First-principles data

the reaction Al(CH3)2Cl* → Al(CH3)2* + Cl* on Al-terminated θ-CuAl2(001) precovered with 10.9 N per nm², 1.46 nm² cell by optB88-vdW//rev-vdW-DF2 (remark: the same calculation in rev-vdW-DF2 missed its lab check on clean surfaces' barriers; the surface itself rearranges; may include a further rebuilding of the surface; it binds differently on the clean surface) => E_TS(covered) − E_TS(clean), both relative to the gas phase -0.48 eV
wurtzite AlN with Ca on 12.5% of the cation sites and Si on 12.5% of the cation sites, stress-free, one quasi-random Al36Ca6Si6N48 cell by DFT (LDA) => c-axis longitudinal speed of sound under open-circuit conditions 10.06 km/s
amorphous hydrogenated silicon carbonitride (a-SiCN:H) containing 21 at.% hydrogen (Si46N32C26H28 model), one NO molecule, site: bottleneck of one cell, ring atoms: 11 Si, 7 C, 4 N, center to nearest atom of undisturbed glass: 1.89 Å, closest contact: O–H 2.05 Å by PBE0-D3(BJ) on r2SCAN+rVV10 geometries (remark: not checked against measurements; the glass is a bond-switching model; the search can miss sites where the gas takes an electron or reacts; for the intact gas, which may also react with the glass) => E_TS − E_gas for permeation (TS: highest point of the easiest path through the glass, gas: free-gas reference state) 0.40 eV, migration barrier from the lowest-energy site to the highest saddle point on the most favorable path through the glass 0.65 eV
clean NiSi(010) slab (Miller indices referred to the Pnma cell with b shortest), F atom (bonded to Mo, and to Si of the surface; one of 2 alike) of intact adsorbed MoF6, surface coverage 0.89 nm⁻² by r2SCAN ΔSCF on r2SCAN+rVV10 geometries (remark: not checked against measurements; the thin slab distorts; the surface is metastable, as it has a lower form; partly dissociated, with a bond stretched by over 18%; at best metastable, as a reacted form is lower) => F 1s binding energy shift relative to F bonded to Mo in gas-phase MoF6 (work function of the adsorbate-free surface added) -2.43 eV, F 1s initial-state shift vs. Mo-bound F in MoF6(g), adsorbate-free surface work function added -0.58 eV, electronic relaxation part of the work-function-corrected fluorine 1s XPS shift vs. F attached to Mo in MoF6 vapour (Φ of the adsorbate-free surface added) -1.85 eV
single Sn dopant replacing a host atom 1.9 Å under the Pd(100) surface by r2SCAN+rVV10 on rescaled rev-vdW-DF2 geometries (remark: the same calculation in rev-vdW-DF2 missed its lab check on pure metals) => energy to substitute tin for palladium, with solid α-tin and solid palladium as reservoirs -2.49 eV, E_segr from a like site at 3.9 Å depth to this site (negative if exothermic) -0.11 eV
Mn + Re system (two neutral atoms in free space), lowest potential curve found, separated-atom asymptote set to zero by scalar-relativistic PBE0 (remark: not checked against measurements) => interaction potential at an internuclear distance of 0.7 Å 686.1 eV, interaction potential at an internuclear distance of 0.8 Å 381.4 eV, interaction potential at an internuclear distance of 0.9 Å 218.0 eV
(110) face of bare tungsten, ordered monolayer of the amine C4H11N (R-NH2 → RNH2*, R = butyl), 4.04 × 10¹⁴ molecules/cm², 2 per cell by rev-vdW-DF2 (remark: this kind of calculation missed its lab check) => height of the monolayer's topmost atom above that of the uncoated surface, excluding hydrogen atoms 6.0 angstrom
ScSi (space group Cmcm), randomly placed Sc vacancies, 6.2 per 100 lattice sites, or 12% of the Sc sites by DFT (PBEsol) => atomic RMSD from ideal lattice sites 0.06 angstrom, largest principal strain against the perfect crystal at equal volume (in any cell, uncertain by up to 2 points) 0.3 %
detachment of CH2CHCH from surface-bound Ir(CH2CHCH), with both CH2CHCH and Ir staying adsorbed, on Ir(111) by optB88-vdW//rev-vdW-DF2 (remark: this method puts whole depositions too far uphill) => ΔE of reaction with adsorbates at infinite separation 0.22 eV
ZnInGaO4 (space group R3m), Sc on In's site, in the growth that favours it most, with chemical potentials relative to the elements of -8.01 eV for Sc and -2.98 eV for In by r2SCAN with HSE06 band edges (remark: not checked against measurements) => E_form at the VBM (q = 0) 0.34 eV, formation energy for E_F in the middle of the band gap 0.34 eV
OH-terminated α-cristobalite SiO2(101) bearing 4.9 single Si–OH groups per square nanometer, B atom (in BCl3HHfO2; bonded to 2 O, and to O of the surface) of the adsorbed product of the step B-O-H* + HfCl4 → B-O-HfCl3* + HCl (earlier: BCl3 binds at O-H and loses Cl as HCl, then H2O replaces the grafted group's Cl with OH, releasing HCl (twice)), surface coverage 0.61 nm⁻² by r2SCAN+rVV10 (remark: the product may have lower forms) => smallest bond length d(B–O) 1.35 angstrom, maximum bond distance r_max(B–O) 1.41 angstrom, length of the B-O bond to the substrate 1.35 angstrom, z coordinate relative to the highest non-hydrogen atom of the slab without adsorbate 0.7 angstrom
reaction of adsorbed IrCl with adsorbed H to give adsorbed Ir and adsorbed HCl on Al/Ir-terminated IrAl(110) by harmonic transition-state theory on RPBE//rev-vdW-DF2 => log10 of the forward rate coefficient in s⁻¹ per surface site at 200 °C, for unit coverages of the reactants -6.6, log10 of the forward rate coefficient in s⁻¹ per surface site at 300 °C, for unit coverages of the reactants -3.1, log10 of the forward rate coefficient in s⁻¹ per surface site at 400 °C, for unit coverages of the reactants -0.6, log10 k_b (s⁻¹ per site, unit coverages) at 300 °C 12.2
gaseous SiMe⁻, anion of: methylsilicon by ωB97M-V//ωB97X-D3(BJ) => spin multiplicity of the ground state 3
Si28B6P4O75 glass (a borophosphosilicate with Si, B and P in the atomic proportions 14:3:2), reaction Si-O + H2 → Si-H + H-O of one molecule with one Si-O bond, scission of a representative 1.61 Å bond, with 4 O around the attacked silicon and 2 Si subtending 137° at the leaving oxygen by rev-vdW-DF2 on r2SCAN+rVV10 geometries (remark: barely checked against measurements; the glass is a bond-switching model; probably about 0.2 eV too low, to judge by coupled cluster on molecules) => energy of the transition state with respect to the separated reactants (free molecule and glass) 2.67 eV, E_act with respect to the molecule's most favorable state next to the bond 2.63 eV
interstitial H in amorphous In-Ga oxide (In:Ga = 1:1) by DFT (r2SCAN) (remark: a learned potential made the glass; not checked against measurements; the RPA puts such levels lower in energy) => sample-to-sample standard deviation of the transition level ε(+1/-1) between the lowest-energy sites of the respective charge states, with only the hydride counted at q = -1 0.07 eV
wurtzite gallium mononitride (space group P63mc, #186), F_{N}–v_{Ga}, spin magnetic moments of 1 and 2 μB in charge states +2 and +1, respectively by HISS (remark: the spin is unsure; may be a broken-symmetry spin state; such values missed their lab check) => emission FWHM at 0 K for electron capture in charge state +2 0.41 eV
the second intermediate in the aqueous cleavage of the Si-N bond of Si(OH)3-NHSiH3 (a cluster model of silicon nitride) by F⁻, 1 further explicit water, etchant at 1 mol/L, associative path; at this point: adduct by ωB97M-V/SMD//B3LYP-D4 => Si(central)–N(leaving) Wiberg index 0.40, IAO net charge q(Si) of the central atom 1.89 e, partial charge on the leaving nitrogen from intrinsic atomic orbital analysis -0.98 e, Si-F Wiberg bond order (new bond) 0.50
a-In–Ga–Zn–O with cation ratio In:Ga:Zn = 2:3:1, In atom (bonded to 5 O; 3.79 Å from the defect) at an O vacancy (charge 0; the missing O was bonded to 1 In and 2 Ga; nearest metals Ga at 1.4 Å, Ga at 1.7 Å, In at 2.3 Å, Ga at 3.5 Å and Zn at 3.6 Å) by DFT (r2SCAN) (remark: not checked against measurements; a learned potential made the glass; with the core hole its sign may differ) => initial-state contribution to the In 1s binding energy shift from the average over In atoms in the defect-free film -0.02 eV, defect-induced initial-state shift in the In 1s binding energy of the same atom -0.04 eV
reaction TiFCl(g) + e⁻ → TiCl⁺(g) + F(g) + 2e⁻ by PBE0-D3(BJ)//ωB97X-D3(BJ) (remark: not checked against measurements) => thermochemical onset at 0 K 13.29 eV
hydroxylated wurtzite ZnO(0001), with 5.6 bridging OH per nm², band of the O-H stretch of OH bonded to three Zn (2 modes per cell) at the reacting site before the step O-H* + SiMe3(NMe2) → O-SiMe3* + HNMe2, 1.1 nm² cell by DFT (PBEsol) (remark: not checked against measurements; the slab has an unscreened polarization field) => per-cell infrared absorption intensity for light polarized normal to the surface 3.2 km/mol
gas-phase dissociation Mo(C2Me2)(CO)4⁻ → Mo(C2Me2)(CO)3⁻ + CO, C2Me2: 2-butyne by ωB97M-V//ωB97X-D3(BJ) (remark: not checked against measurements) => dissociation energy at 0 K 0.62 eV
3C-carborundum (space group F-43m, #216), point defect B_{i}, defect charge +3, concentration 1e20 cm⁻³, carrier-phonon scattering not included by r2SCAN + T-matrix and Boltzmann transport (remark: this method missed its lab check on dopants that give free carriers; the defect's scattering is probably a little low; may not be converged in the phonon mesh) => κ_lat at 300 K with boundary scattering (L = 20 nm) 29.4 W/m·K, κ_lat at 300 K with boundary scattering (L = 100 nm) 70.6 W/m·K, κ_lat at 300 K with boundary scattering (L = 1000 nm) 160 W/m·K
H/Si(001)-(2×1), reaction BCl3(g) + H* → BCl2* + HCl(g) (exchange with a surface group; the two bonds swap partners) at a surface Ge atom next to Si, 2.36 nm² surface cell by ωB97M-V//r2SCAN+rVV10 with a CCSD(T) cluster correction (remark: not checked against measurements) => E_ads of the unreacted molecule (negative = bound) -0.31 eV, energy of reaction between isolated reactants and isolated products 0.41 eV, energy of reaction from isolated reactants to adsorbed products, before any product desorbs 0.23 eV, energy of desorption of the gaseous product 0.18 eV
wurtzite GaN(0001) sandwiched between short-circuited Ti-terminated TiB2(0001) electrodes, idealized single-domain stack with sharp interfaces, film of 8 cation planes, its in-plane lattice imposed on TiB2 (AlB2 prototype) by r2SCAN+rVV10 (remark: not checked against measurements) => mean bulk cation–anion polar displacement along the out-of-plane direction 0.64 angstrom